Computed values

At the r²SCAN+U+rVV10 level, Cl₆MnSr [C2/c] shows a mean electron effective mass of 2.00 m_e. According to r²SCAN+rVV10 shifted to the HSE06 gap, DyPrRb₂Te₄ [P2/m] has a refractive index at 589 nm (perpendicular to the ab plane) of 2.60, a refractive index at 589 nm (along b) of 2.92 and a refractive index at 589 nm (along a) of 2.92. According to r2SCAN meta-GGA, As₂P [P1] has a cohesive energy of 2.98 eV/atom and a density of 4.31 g/cm³. According to r²SCAN+rVV10, Br₄Cs₂CuI₂ [I4/mmm] has an electrons per atom (filled shells, Cs 5p) of 6.0, a band centre from the valence band top (filled shells, Cs 5p) of -7.53 eV, an electrons per atom (filled shells, Cu 3d) of 9.4, a band centre from the valence band top (filled shells, Cu 3d) of -2.86 eV, an electrons per atom (filled shells, I 5p) of 5.0 and a band centre from the valence band top (filled shells, I 5p) of -2.29 eV. According to r²SCAN+rVV10, CsRhSe₃U [Cmcm] has a mean Bader basin volume (Cs) of 35.0 Å³, a mean Bader basin volume (Rh) of 19.7 Å³, a mean Bader basin volume (U) of 19.3 Å³ and a mean Bader basin volume (Se) of 30.2 Å³. According to r²SCAN + spin-orbit coupling, Br₃In [R-3] has a valence spin splitting of 0.00 meV, a valence spin splitting coefficient α of 0.00 eV Å, a conduction spin splitting of 0.00 meV and a conduction spin splitting coefficient α of 0.00 eV Å. According to r2SCAN meta-GGA, defect chalcopyrite Ga₂MnS₄ has a mean electron effective mass of 2.80 m_e. According to r2SCAN meta-GGA, CeH₄Tc [Ama2] has a net magnetic moment of 0.00 μB/atom. According to r2SCAN meta-GGA, GaO₄V [Cmcm] has a bulk over shear modulus of 1.75, a longitudinal sound speed of 6.63 km/s, a transverse sound speed of 3.78 km/s, a mean sound speed of 4.20 km/s, a Debye temperature of 554 K and a minimum lattice thermal conductivity of 1.6 W/(m K). At the r2SCAN meta-GGA level, CuLa₂Mg₄Pt [Amm2] shows an elastic constant (C11) of 78.0 GPa, an elastic constant (C12) of 48.8 GPa, an elastic constant (C13) of 29.9 GPa, an elastic constant (C22) of 81.1 GPa, an elastic constant (C23) of 45.5 GPa and an elastic constant (C33) of 97.1 GPa. According to r2SCAN meta-GGA, LaGeSi [I-4m2] has a resistivity times mean free path along worst axis of 15.5 ×10⁻¹⁶ Ω m². At the r²SCAN+U level, Cu₃FeO₆ [Cmmm] shows a formation energy of -0.88 eV/atom.